CuHf₂Ru (No. 225) by GGA-PBEsol → mean atomic volume 16.5 A^3/atom
LaIrCuZn (R3m) by PBEsol+U → mean atomic volume 19.3 A^3/atom
Al₂In₃P₄Sb (No. 44), ε_[100] = +0.8%, uniaxial by GGA-PBEsol → mean atomic volume 25.0 A^3/atom
Ag₂O₂Sr (No. 141) by GGA-PBEsol → mean atomic volume 16.4 A^3/atom